With DFT (r2SCAN), we obtain for MnCo7 [P-6m2] (remark: doubtful; without LO-TO splitting) a highest-frequency Γ mode without LO–TO splitting of 302 cm⁻¹.
With DD-r2SCANH, we obtain for Pb2In2O5 [Immm] a computed E_gap of 2.31 eV.
Calculations on open-framework Si (Si24) [Cmcm] (+0.8% uniaxial strain along [001]) with PET-OMat-S (machine-learned potential) yield an elastic strain energy of 0.509 meV per atom and a uniaxial stress (tension positive) of 0.944 GPa.
Calculations on FeCo2Ni9 [P4/mmm] (at 4 GPa) with hybrid DFT (HSE06) yield a net spin moment of 1.24 μ_B/atom.
Calculations on Fe3Pt2PdNi6 [Pmm2] (at 2.5 GPa) with hybrid DFT (HSE06) yield a net spin moment of 1.37 μ_B/atom.
With DFT (PBEsol), we obtain for Sc2AlN3 [Cm] (keeping the In2AlN3 lattice) a directionally averaged hole effective mass (harmonic mean) of 2.764 m_0.
With DFT (PBEsol), we obtain for ZrSnSi2O8 [I-4] (ε_biax = +1.5% in the (001) plane) (remark: doubtful) a directionally averaged hole effective mass (harmonic mean) of 1.514 m_0.
With hybrid DFT (HSE06), we obtain for Gd2Cu2In [P4/mbm] (remark: doubtful) a spin polarisation of the electronic states near the Fermi level of 7.00 %.